DFT results

r2SCAN meta-GGA predicts that the (010) surface of Li2TiO3 (C2/c) (8.6 Å film) has an E_vac − E_VBM of 6.68 eV.
HSE06 hybrid DFT gives the (001) surface plane of AlGa2InSe6 (C2/c) (t_film = 9.8 Å) an E_vac − E_VBM of 6.60 eV.
rev-vdW-DF2 gives a freestanding sheet of AlGaSe3 (C2/m) (layer count 1) an E_vac − E_VBM of 6.27 eV.
r2SCAN meta-GGA predicts that the (100) surface of EuFCl (P4/nmm) (4.0 Å film) has an E_vac − E_VBM of 3.17 eV.
r2SCAN+rVV10 gives the (001) surface of pyrite-type PbO2 (Pa-3) (5.4 Å film) an E_vac − E_VBM of 7.70 eV.
HSE06 hybrid DFT predicts that the (11-20) surface of NaYTl2Cl6 (R-3) (3.8 Å film) has an E_vac − E_VBM of 7.01 eV.
MVS gives the (0001) surface plane of magnesium boron nitride (P63/m) (t_film = 6.7 Å) an E_vac − E_VBM of 5.18 eV.
vdW-DF2 gives the (010) surface of In2MnNiO6 (P21/c) (8.0 Å film) an E_vac − E_VBM of 6.15 eV.
HISS gives a sheet of SrPb2O2Cl2 (C2/m) (1 layer) an E_vac − E_VBM of 7.20 eV.
GGA-PBEsol predicts that the (110) surface plane of BCs3P2 (C2/c) (t_film = 6.6 Å) has an E_vac − E_VBM of 2.36 eV.
MS-B86bl gives the (100) surface plane of strontium trisulfide (Aea2) (t_film = 16.9 Å) (remark: doubtful: this method may have relaxed the cell to another structure than the given one) an E_vac − E_VBM of 4.78 eV.
BEEF-vdW predicts that a slab cut parallel to the (11-20) plane of BiFrZn (with a thickness of about 9 Å) has an E_vac − E_VBM of 3.60 eV.
r2SCAN+D3(BJ) gives the (100) surface of Ga3N2P (Imm2) (6.8 Å film) an E_vac − E_VBM of 5.64 eV.
HSEsol predicts that the (001) surface plane of cadmium diarsenide (P21/c) (t_film = 8.2 Å) (remark: doubtful: the cells may differ in a second way, such as a distortion that only some of them made, so their differences needn't come from the stated change) has an E_vac − E_VBM of 4.91 eV.
GGA-PBEsol predicts that the (110) surface of Fr2NiCl6 (Fm-3m) (10.9 Å film) has an E_vac − E_VBM of 6.60 eV.
DFT-LDA predicts that the (11-20) surface plane of KO2Tl (R-3m) (t_film = 5.2 Å) has an E_vac − E_VBM of 4.88 eV.